Computed values

AlFe₄W [F4̄3m], neutral Al_W defect, 24-atom host supercell by r2SCAN meta-GGA -> mean radial shift ⟨Δr⟩ of the defect's first neighbours (negative if inward) 0.002 Å, maximum host-atom displacement Δr_max 0.013 Å
Cd4ZnSeTe4 [Cm], neutral Te vacancy (site 2 of 4), 30-atom cell by r2SCAN meta-GGA -> mean radial shift ⟨Δr⟩ of the defect's first neighbours (negative if inward) -0.400 Å, maximum host-atom displacement Δr_max 0.825 Å
AlAu₃Mn₂ [P4mm], neutral V_Au defect (next to 5 Au and 5 Mn), 24-atom host supercell by r2SCAN meta-GGA -> mean radial shift ⟨Δr⟩ of the defect's first neighbours (negative if inward) -0.070 Å, maximum host-atom displacement Δr_max 0.107 Å
Pt₅Nb₄Ge₅ [P1], neutral V_Nb defect, 28-atom host supercell by r2SCAN meta-GGA -> mean radial shift ⟨Δr⟩ of the defect's first neighbours (negative if inward) -0.053 Å, maximum host-atom displacement Δr_max 0.150 Å
BaSr2Hf3O9 [P4/mmm], neutral Hf vacancy (site 2 of 2), 30-atom cell by r2SCAN meta-GGA -> mean radial shift ⟨Δr⟩ of the defect's first neighbours (negative if inward) 0.040 Å, maximum host-atom displacement Δr_max 0.210 Å
AgAu₅ [P4/mmm], neutral V_Au defect (site 3 of 3), 24-atom host supercell by r2SCAN meta-GGA -> mean radial shift ⟨Δr⟩ of the defect's first neighbours (negative if inward) -0.036 Å, maximum host-atom displacement Δr_max 0.064 Å
CuCo₄Nb [F4̄3m], neutral V_Cu defect, 24-atom host supercell by r2SCAN meta-GGA -> mean radial shift ⟨Δr⟩ of the defect's first neighbours (negative if inward) 0.001 Å, maximum host-atom displacement Δr_max 0.002 Å
NbAlO₄ [F4̄3m], neutral V_Al defect, 24-atom host supercell by r2SCAN meta-GGA -> mean radial shift ⟨Δr⟩ of the defect's first neighbours (negative if inward) -0.029 Å, maximum host-atom displacement Δr_max 0.036 Å
Cd6S5Se [P31m], neutral Cd vacancy (site 2 of 3), 36-atom cell by r2SCAN meta-GGA -> mean radial shift ⟨Δr⟩ of the defect's first neighbours (negative if inward) -0.073 Å, maximum host-atom displacement Δr_max 0.138 Å
TiSn2PtS8 [P2/m], neutral S-on-Sn antisite (site 1 of 2), 24-atom cell by r2SCAN+D3(BJ) -> mean radial shift ⟨Δr⟩ of the defect's first neighbours (negative if inward) -0.086 Å, maximum host-atom displacement Δr_max 0.096 Å
In₅Pt₁₁ [P2/m], neutral V_Pt defect (site 6 of 7), 32-atom host supercell by r2SCAN meta-GGA -> mean radial shift ⟨Δr⟩ of the defect's first neighbours (negative if inward) -0.056 Å, maximum host-atom displacement Δr_max 0.354 Å
SnSi₃C₂Ge₂ [Fmm2], neutral Ge_Si defect (site 2 of 2), 32-atom host supercell by r2SCAN meta-GGA -> mean radial shift ⟨Δr⟩ of the defect's first neighbours (negative if inward) -0.016 Å
BaSr [P63/mmc], neutral Ba vacancy, 36-atom cell by r2SCAN meta-GGA -> mean radial shift ⟨Δr⟩ of the defect's first neighbours (negative if inward) -0.039 Å, maximum host-atom displacement Δr_max 0.064 Å
Ga₂In₂P₃As [P3m1], neutral In_P defect (site 5 of 6), 48-atom host supercell by r2SCAN meta-GGA -> mean radial shift ⟨Δr⟩ of the defect's first neighbours (negative if inward) 0.171 Å, maximum host-atom displacement Δr_max 0.319 Å
Ca3Rh8In [Cm], neutral Ca vacancy (next to 3 Ca, 1 In and 12 Rh), 36-atom cell by r2SCAN meta-GGA -> mean radial shift ⟨Δr⟩ of the defect's first neighbours (negative if inward) -0.147 Å, maximum host-atom displacement Δr_max 1.910 Å
Ga₄ZnSr₂Ge₃ [P4̄m2], neutral Zn_Ge defect (5-fold site), 30-atom host supercell by r2SCAN meta-GGA -> mean radial shift ⟨Δr⟩ of the defect's first neighbours (negative if inward) -0.080 Å, maximum host-atom displacement Δr_max 0.097 Å
AuPd₃YB [P3̄1m], neutral Pd_Y defect (18-fold site), 36-atom host supercell by r2SCAN meta-GGA -> mean radial shift ⟨Δr⟩ of the defect's first neighbours (negative if inward) -0.011 Å, maximum host-atom displacement Δr_max 0.658 Å
GaMnCuS₃ [P1], neutral Cu_Ga defect, 36-atom host supercell by GGA-PBEsol -> mean radial shift ⟨Δr⟩ of the defect's first neighbours (negative if inward) -0.027 Å, maximum host-atom displacement Δr_max 0.087 Å
Co₄Y₂Si₃P [P4mm], neutral V_Si defect (site 3 of 3), 40-atom host supercell by GGA-PBEsol -> mean radial shift ⟨Δr⟩ of the defect's first neighbours (negative if inward) -0.032 Å, maximum host-atom displacement Δr_max 0.074 Å
In₂CuAu₉ [P4/mmm], neutral In_Au defect (site 4 of 4), 24-atom host supercell by r2SCAN meta-GGA -> mean radial shift ⟨Δr⟩ of the defect's first neighbours (negative if inward) 0.030 Å, maximum host-atom displacement Δr_max 0.134 Å
InPt₅Ge [P4/mmm], neutral V_In defect, 28-atom host supercell by r2SCAN meta-GGA -> mean radial shift ⟨Δr⟩ of the defect's first neighbours (negative if inward) -0.064 Å, maximum host-atom displacement Δr_max 0.083 Å
GaTi₅Sb₂ [I4/mcm], neutral V_Ga defect, 32-atom host supercell by r2SCAN meta-GGA -> mean radial shift ⟨Δr⟩ of the defect's first neighbours (negative if inward) -0.037 Å, maximum host-atom displacement Δr_max 0.051 Å
Al₃IrTi [Pm3̄m], neutral Ir_Ti defect, 30-atom host supercell by r2SCAN meta-GGA -> mean radial shift ⟨Δr⟩ of the defect's first neighbours (negative if inward) -0.052 Å, maximum host-atom displacement Δr_max 0.142 Å
CaMgIn [P31m], neutral Ca-on-Mg antisite, 27-atom cell by r2SCAN meta-GGA -> mean radial shift ⟨Δr⟩ of the defect's first neighbours (negative if inward) 0.067 Å, maximum host-atom displacement Δr_max 0.170 Å